Computed values

We ran rev-vdW-DF2 on the band of the symmetric Si-Cl stretch of Cl bonded to Si (one mode per cell) at the reacting site after the step SiCl2(g) + Cl* → SiCl3* (at a surface Si atom) on Cl-covered Si(110) surface (cell covering 1.3 square nanometres) (remark: not checked against measurements; the product may have lower forms) and found that its infrared intensity (per cell, field normal to the surface) is 37 km/mol. When the band of the bend of NH bonded to two Si (mixed with the wag of NH2 bonded to Si; the lower in wavenumber of 2 such; one mode per cell) at the reacting site after the step N-H* + MoCl5 → N-MoCl4* + HCl on (0001)-oriented β-Si3N4 with 6.0 NH2 and 6.0 NH surface species per nm² (cell covering 1.5 square nanometres) is calculated with r2SCAN+rVV10 (remark: not checked against measurements; the product may have lower forms; less sure, as it couples to atoms that were held), the infrared intensity (per cell, field normal to the surface) is 1.5 km/mol. When the band of the bend of OH bonded to Hf and Zr (the higher in wavenumber of 2 such; one mode per cell) at the reacting site after the step Hf-O-H* + ZrCl4 → Hf-O-ZrCl3* + HCl (earlier: HfCl4 binds at O-H and loses Cl as HCl, then H2O replaces the grafted group's Cl with OH, releasing HCl (three times)) on α-cristobalite SiO2(101) with 4.9 single silanols per nm² (1.6 nm² cell) is calculated with GGA-PBEsol (remark: not checked against measurements; the product may have lower forms; rough, from few k-points), the infrared intensity (per cell, summed over both in-plane directions) is 370 km/mol. We ran r2SCAN+rVV10 on the band of the O-H stretch of weakly hydrogen-bonded OH bonded to two Al (2 modes per cell) at the reacting site after the step O-H* + O-MoF5* → (O)2MoF4* + HF (earlier: MoF6 binds at O-H and loses F as HF) on hydroxylated α-Al2O3(0001), with 15.3 bridging OH per nm² (1.4 nm² cell) (remark: not checked against measurements; the product may have lower forms) and found that its infrared intensity (per cell, field normal to the surface) is 39 km/mol. When the band of the antisymmetric C-H stretch of CH3 bonded to N (the lower in wavenumber of 2 such; one mode per cell) at the reacting site after the step O-H* + SiMe2(NMe2)2 → O-SiMe2(NMe2)* + HNMe2 on hydroxylated (-111)-oriented monoclinic HfO2 surface with 2.3 × 10¹⁴ terminal and 2.3 × 10¹⁴ bridging OH per cm² (cell covering 1.3 square nanometres) is calculated with GGA-PBEsol (remark: not checked against measurements; the product may have lower forms; rough, from few k-points), the infrared intensity (per cell, summed over both in-plane directions) is 10 km/mol.